Calculated properties

We ran HSEsol on cubic Tl2SnCl6 in Fm-3m and found that its magnetic moment is 0.00 μB per atom.